Simulation summary

KMnBiCl6 [P312], without spin polarization by r2SCAN (remark: doubtful) -> lattice parameter c 6.651 Å
BiSbS3 [C2/m] by HSE06+D3 -> calculated VBM–CBM gap 1.6 eV